DFT results

RhBe2 in I4/mmm; r2SCAN meta-GGA; cell volume per atom: 10 Å³ per atom
tetragonal ThVGe in #129; r2SCAN meta-GGA; cell volume per atom: 22 Å³ per atom
orthorhombic Y2AlGe2 in #71; r2SCAN meta-GGA; cell volume per atom: 21 Å³ per atom
monoclinic ordered Np2Se3.5S1.5 in #6; r2SCAN+rVV10; cell volume per atom: 22 Å³ per atom